DFT results

At the r2SCAN+rVV10 level, Ba4SbPCl2 (P2/m, No. 10) shows a distance to the next valence band of 0.17 eV.

According to r2SCAN+rVV10, C7H9BrCuN (C2/c, No. 15) has a distance to the next valence band of 0.02 eV.

At the r2SCAN+rVV10 level, Y2SnS4 (C2/m, No. 12) shows a distance to the next valence band of 1.34 eV.

At the r2SCAN+rVV10 level, Fr2KYCl6 (Fm-3m, No. 225) shows a distance to the next valence band of 0.00 eV.

According to r²SCAN, NaLi3FeH6 (R-3m) has a distance to the next valence band of 0.11 eV.

According to r²SCAN, tetragonal ZrF4 has a distance to the next valence band of 0.00 eV.

At the r2SCAN+rVV10 level, C2H8NO5P (P2_1/c, No. 14) shows a distance to the next valence band of 0.00 eV.

At the r²SCAN level, Sm3MgAlS7 (P6_3, No. 173) shows a distance to the next valence band of 0.00 eV.

According to r²SCAN, K3Mo4O13F·3H2O (P-1, No. 2) has a distance to the next valence band of 0.00 eV.

According to r²SCAN, FeAs4 (C2/m, No. 12) has a distance to the next valence band of 0.74 eV.

At the r2SCAN+rVV10 level, Ba3Sn2As4 (P2_1/c, No. 14) shows a distance to the next valence band of 0.00 eV.

According to r2SCAN+rVV10, BaCaZnTe3 (Cmcm, No. 63) has a distance to the next valence band of 0.00 eV.

According to r²SCAN, RbNaReH9 (Pnma, No. 62) has a distance to the next valence band of 0.00 eV.

According to r²SCAN, Li2Al2Si3O10·2H2O (Fdd2) has a distance to the next valence band of 0.00 eV.

According to r²SCAN, Lu2CdS4 thiospinel has a distance to the next valence band of 0.00 eV.

At the r²SCAN level, CaBi2O5 (Pbca, No. 61) shows a distance to the next valence band of 0.00 eV.

According to r2SCAN+rVV10, C13H13NO2S (P2_1, No. 4) has a distance to the next valence band of 0.00 eV.

According to r2SCAN+rVV10, Na3Br2Cl (Immm, No. 71) has a distance to the next valence band of 0.06 eV.

According to r²SCAN, KNa2AgO2 (Pnnm, No. 58) has a distance to the next valence band of 0.00 eV.

According to r2SCAN+rVV10, Ra4SeS3 (Cmmm, No. 65) has a distance to the next valence band of 0.00 eV.

At the r2SCAN+rVV10 level, K5Cl4F (I4/mmm) shows a distance to the next valence band of 0.00 eV.

According to r²SCAN, Ag2VO2(AsO4) (P-1, No. 2) has a distance to the next valence band of 0.03 eV.

At the r2SCAN+rVV10 level, Rb3Y2BiSe6 (C2/m, No. 12) shows a distance to the next valence band of 0.11 eV.

According to r2SCAN+rVV10, Ba2PbTe3 (Immm) has a distance to the next valence band of 0.00 eV.